## Si(111) terminated with one H per outermost Si atom, etch step (*Si)GeCl3 + Cl(g) → *Si• + GeCl4(g) (Cl• breaking the last Ge-Si back bond, from the Ge side), 1.15 nm² cell
HSE06-D3(BJ)//r2SCAN+rVV10 with a ωB97M-V cluster correction results
remark: not checked against measurements; its electronic state is in doubt
desorption energy of the gaseous reaction product: 0.46 eV

## amorphous SiO2 with 4.1 OH per nm², etch step (*O)SiF3 + HCl(g) → *OH + SiClF3(g) (HCl breaking the last Si-O back bond; once the site has reacted with 2 HF), at a site where one Si atom starts bonded to F at 1.56, F at 1.57, F at 1.57, O at 1.60 Å, 1.45 nm² cell
HSE06-D3(BJ)//r2SCAN+rVV10 results
remark: not checked against measurements; a better way to the gas may need less; one patch of a glass that a learned potential made; one site of one small amorphous model; the surface is metastable, as it has a lower form
desorption energy of the gaseous reaction product: 0.40 eV